First-principles data

| Compound | Space group | Case | Functional | Remark | top zone-centre optical mode [cm^-1] |
|---|---|---|---|---|---|
| CoPdCu$_2$N | P4/mmm, #123 | -3% equibiaxial strain in (001) | GGA-PBEsol | without LO-TO splitting | 664 |
| MgCu$_2$SiSe$_3$Te | Cm, #8 | - | GGA-PBEsol | without LO-TO splitting | 390 |
| TaIrRhZn | I-4m2 | +1.5% uniaxial strain along [001], other dimensions held | PET-OMat-S (machine-learned potential) | without LO-TO splitting | 187 |
| WMoCuAl9 | P312 | - | MACE-MPA-0 (machine-learned potential) | without LO-TO splitting | 331 |
| MgCd$_2$O$_3$ | Immm, #71 | - | GGA-PBEsol | without LO-TO splitting | 443 |
| NiPtAl$_2$ | P4/mmm, #123 | +1.6% uniaxial strain parallel to [001] | SevenNet-l3i5 (machine-learned potential) | doubtful: it relaxed to a cell whose proportions differ from the given one's by over 8%; without LO-TO splitting | 341 |
| ZnHfO$_3$ | Pnma, #62 | - | GGA-PBEsol | doubtful: two programs disagree under PBEsol; without LO-TO splitting | 737 |
| TiMo$_2$Si$_2$C$_5$ | R3m, #160 | +2% (0001) biaxial strain, out-of-plane dimension fixed | r²SCAN | without LO-TO splitting | 759 |
| Ni2Bi | Fd-3m | - | HSE | without LO-TO splitting | 244 |
| Na$_2$InBiCl$_6$ | R3, #146 | - | r²SCAN | without LO-TO splitting | 248 |
| CaCoS$_2$O$_8$ | C2/m, #12 | - | GGA-PBEsol | without LO-TO splitting | 1195 |
| BaAgGa$_3$ | I$\bar{4}$m2, #119 | - | r²SCAN | without LO-TO splitting | 166 |
| AuCuIn$_2$Te$_4$ | I$\bar{4}$2m, #121 | - | optB88-vdW | without LO-TO splitting | 164 |
| Sc$_4$OSe$_3$ | Cmmm, #65 | - | GGA-PBEsol | without LO-TO splitting | 360 |
| Cu$_7$Co | Fm$\bar{3}$m, #225 | cell parameters taken from Rh$_7$Co | HSE | without LO-TO splitting | 192 |
| YInSe3 | Pnma | - | r²SCAN | without LO-TO splitting | 217 |
| Pb$_3$SSe$_2$SnTe | Pmm2, #25 | - | r²SCAN | without LO-TO splitting | 198 |
| Ag$_2$CdZrSe$_2$Te$_2$ | Fmm2, #42 | - | r²SCAN | without LO-TO splitting | 255 |
| CaLa$_2$TiO$_6$ | R3, #146 | - | SevenNet-l3i5 (machine-learned potential) | without LO-TO splitting | 648 |
| NbMo | Imma | - | r²SCAN | without LO-TO splitting | 252 |
| Ga$_5$Al$_3$Sb$_8$ | R3m, #160 | - | GGA-PBEsol | without LO-TO splitting | 325 |
| In$_3$NAsSb | P3m1, #156 | - | MACE-MPA-0 (machine-learned potential) | without LO-TO splitting | 478 |
| VRh | Cmmm, #65 | +4.5% equibiaxial strain in (100) | GGA-PBEsol | without LO-TO splitting | 307 |
| SnHg$_4$Se$_5$ | I$\bar{4}$, #82 | - | r²SCAN | without LO-TO splitting | 165 |